Calculated properties

Formula, Space group, Case, Functional, Theoretical smallest direct gap [eV]
lanthanum yttrium aluminum oxide (LaYAl2O6), "P4/mmm, tetragonal", at 1.5 GPa, PBEsol, 3.461
PbSiC2, P-4m2, on the lattice of SnSiC2, GW (G0W0@LDA), 1.969
α-NaOH, "Cmcm, orthorhombic", -3% uniaxial strain along [010], HSE06@PBE, 4.675
Mg2SeS, "P4/mmm, tetragonal", -, PBE0, 3.930